{"formula": "(CH3)3CNH2* dissociation to (CH3)3CNH* and H* on the Mo(110) surface at a Cp precoverage of 2.3 nm⁻²", "case": "surface cell area 1.75 nm²", "xc": "RPBE//rev-vdW-DF2", "remark": "any barrier to entering the layer is left out", "energy of the transition state relative to the gas-phase reactant [eV]": 1.40}